Calculated properties

Within LDA, a neutral Rb vacancy in KRbSn2O3 (space group R-3m) (28-atom cell, from the pure elements) (remark: doubtful: it includes the strain energy of another functional's geometry) is found to have an E_f of 3.29 eV.
Within r2SCAN, Sn_Zn (site 2 of 2) in MgZn4O5 (space group I4/mmm) (1 in 20) is found to have a calculated maximum bandgap in the neighbourhood of the Fermi energy of 1.071 eV and a calculated energy gap between occupied and unoccupied states of 0.964 eV. As measured, Zn0.8Mg0.2O (alloy, wurtzite, P63mc) has an optical gap of 3.75 eV (film, 300 K, nominal composition, Mg fraction 0.1725 by EDX, Tauc plot of absorption).
Within PBE, V_In^× (site 1 of 3) in In6AsSb5 (space group P-4m2) (24-atom cell, from the pure elements) is found to have an E_f of 2.74 eV.
a (001)-oriented Ni3Sn4 surface (space group C2/m) (5.0 Å film) was studied in PBEsol, where its γ_surf equals 1.02 J m-2.